Mg$_6$ZnAl (P3m1, No. 156), neutral zinc-on-magnesium antisite defect (Zn$_\text{Mg}$) (site 2 of 2), 72-atom cell, chemical potentials of the pure elements by r²SCAN → formation energy 0.08 eV
BaAg$_{10}$Zn$_2$ (P-1, No. 2), neutral hydrogen in an interstitial position (H$_\text{i}$), 26-atom cell, chemical potentials of the pure elements by optB86b-vdW (remark: doubtful: it includes the strain energy of another functional's geometry) → formation energy 0.20 eV
Al$_3$As$_2$Sb (Pm, No. 6), neutral arsenic vacancy (V$_\text{As}$) (site 3 of 4), 48-atom cell, chemical potentials of the pure elements by r²SCAN+D4 (remark: doubtful: it includes the strain energy of another functional's geometry) → formation energy 4.57 eV
La$_2$Ir$_3$ZnGe$_4$ (C222, No. 21), neutral iridium vacancy (V$_\text{Ir}$) (5-fold site), 30-atom cell, chemical potentials of the pure elements by vdW-DF-C09 (remark: doubtful: it includes the strain energy of another functional's geometry) → formation energy 1.26 eV
Mg$_4$Sn$_3$Ge$_3$O$_{16}$ (P3m1, No. 156), neutral oxygen vacancy (V$_\text{O}$) (next to 2 Ge and 1 Mg), 26-atom cell, chemical potentials of the pure elements by SevenNet-l3i5+D3(BJ) (machine-learned potential) → formation energy 4.16 eV
ZnIn5Te8 (C2), neutral Te vacancy (site 4 of 4), 28-atom cell, from the pure elements by LDA (remark: doubtful: it includes the strain energy of another functional's geometry) → formation energy 1.11 eV
Ca$_2$Ir$_4$NiP$_3$ (P-4m2, No. 115), neutral calcium vacancy (V$_\text{Ca}$), 30-atom cell, chemical potentials of the pure elements by r²SCAN → formation energy 3.61 eV
V3Ni5 (Pbam), neutral Ni vacancy (site 1 of 3), 32-atom cell, Ni-rich by HSE06 (remark: doubtful: it includes the strain energy of another functional's geometry) → formation energy 2.02 eV
CuP$_2$ (P2$_1$/c, No. 14), neutral interstitial phosphorus (P$_\text{i}$), Cu-rich environment, 24 atoms per supercell by r²SCAN (remark: doubtful: it includes the strain energy of another functional's geometry) → formation energy 3.59 eV
PdZn$_2$F$_6$ (P-31m, No. 162), neutral hydrogen in an interstitial position (H$_\text{i}$), 27-atom cell, chemical potentials of the pure elements by r²SCAN+SOC (remark: doubtful: it includes the strain energy of another functional's geometry) → formation energy -0.45 eV
Mg$_2$Ti$_3$AlS$_8$ (R-3m, No. 166), neutral sulfur vacancy (V$_\text{S}$) (next to 1 Al, 1 Mg and 2 Ti), 28-atom cell, chemical potentials of the pure elements by r²SCAN → formation energy 3.82 eV
SrAlSiN3 (P21), neutral Si vacancy, 48-atom cell, from the pure elements by GAM (remark: doubtful: it includes the strain energy of another functional's geometry) → formation energy 9.45 eV